crystal, symmetry, method, states at the Fermi level [per eV per atom]
Pd5Zn3, Cmmm, DFT-r2SCAN, 0.28